Computed values

SrBr2F8 (I-4, no. 82) by r²SCAN+rVV10 -> magnetic moment per atom 0.00 μB/atom
CaMgRh2O5 (C2/m, no. 12) by DFT (r2SCAN) -> magnetic moment per atom 0.00 μB/atom